First-principles data

diamond cubic Si [Fd-3m], vanadium (V, which isn't a vacancy) on Si's site, charge -1, spin 1, about Td symmetry, nucleus: V with 4 Si at 2.44 to 2.45 Å, part of the defect and with the most spin by DD-PBE0 on HSE06 geometries (remark: not checked against measurements) → ⁵¹V nuclear quadrupole coupling constant (NQCC) 0.00 MHz